Crystal	Case	Theory	Remark	Core-level Al 2p3/2 binding energy (from the vacuum level of the adsorbate-free surface, calibrated to one measured line) [eV]
clean (0001) face of Al2O3 in the alpha phase	surface Al atom (bonded to H and 3 O; 0.7 Å above the adsorbate-free surface's top heavy atom) beside reacted SiH2I2 (split into SiH (on O), H (on Al) and 2 × I (on Al)), adsorption density 0.73 nm⁻²	r2SCAN ΔSCF on r2SCAN+rVV10 geometries	its lab check passed, but had no case like this; its calibration, in a metal, may not carry over; other products may be lower	77.72